The Sc_Al–O_N pair in AlN (charge 0, spin 1/2, about C1 symmetry, nucleus: Al with 3 N at 1.89 to 1.92 Å and 1 O at 1.96 Å, 2.94 Å from the atom with the most spin) was studied in PBEsol on HSE06 geometries, where its ²⁷Al C_Q equals 8.85 MHz and its spin density integrated over the atom's Voronoi cell equals 0.170 electrons.